Simulation summary

KCaFeBr5 (C2/c) by r²SCAN+U+rVV10 -> volume per atom 33.2 Å³ per atom
CoPt5 (P4/mmm) by r²SCAN -> volume per atom 14.7 Å³ per atom
NpTaO5 (C2/c) by r²SCAN+U -> volume per atom 13.9 Å³ per atom
C11H11IN4O (P-1) by r²SCAN+rVV10 -> volume per atom 10.4 Å³ per atom